When Sr₂Pd₆Sb₃ (P6̄2m) is calculated with DFT-r2SCAN, the free-carrier plasma frequency is 2.80 eV, the Fermi velocity vF (rms) is 5.51 ×10⁵ m/s, the interconnect figure of merit ρλ is 36.0 ×10⁻¹⁶ Ω m², the plasma frequency along the direction where it is lowest is 2.65 eV, the ωp,max is 3.08 eV and the electrical resistivity times electron mean free path (ρ·λ) for transport along the best axis is 26.2 ×10⁻¹⁶ Ω m².
We ran DFT-r2SCAN on LaRh₄Ir₂ (I4/mmm) and found that its shortest Ir–Ir bond length is 2.61 Å, its shortest Rh–Rh bond length is 2.66 Å and its distance between the nearest lanthanum and rhodium atoms is 2.80 Å.
When Y₆Cu₅Ag (Cmmm) is calculated with DFT-r2SCAN, the C44 is 36.5 GPa, the C55 is 36.6 GPa and the C66 is 34.7 GPa.
We ran DFT-r2SCAN on ScZr₂Ga₆ (P6/mmm) and found that its absorptive part of the interband relative permittivity at 3 eV is 17 and its absorptive part of the interband relative permittivity at 5 eV is 13.
We ran r2SCAN with spin–orbit coupling on C₁₀H₂₄Cl₂GeP₂ (C2/c) and found that its spin splitting of the valence band is 0.00 meV, its k-linear spin-splitting coefficient of the valence band is 0.00 eV Å, its spin splitting ΔCB is 0.00 meV and its spin-splitting coefficient α for conduction electrons is 0.00 eV Å.
When Ca₃GaAl₃ (C2/m) is calculated with DFT-r2SCAN, the volume per atom is 25 Å3/atom.
When La3Fe2Sn7 (Cmmm) is calculated with DFT-r2SCAN, the absolute value of the spin moment μS at the Fe site (SOC included) is 2.45 μ_B.
We ran DFT-HSE06 on α-rhombohedral B and found that its calculated Eg is 2.1 eV. Measurements on B (phase not stated) find a band gap of 1.5 eV (300 K).